Calculated properties

film of SiO<sub>2</sub> on (001) Si<sub>0.75</sub>Ge<sub>0.25</sub> fully strained to Si, Ge atom (bonded to 3 Si at 2.39 to 2.47 Å; 2.1 Å from the defect's centre; 7.4 Å into the Si0.75Ge0.25 from the interface) at a Ge vacancy (charge -1; spin moment 1 μB; 6.3 Å into the Si0.75Ge0.25 from the interface) in a stack
functional: hybrid DFT (HSE06)
remark: one small model of the interface; the alloy is an ordered stand-in
IAO-derived net atomic charge q(Ge) in the ground state: -0.22 e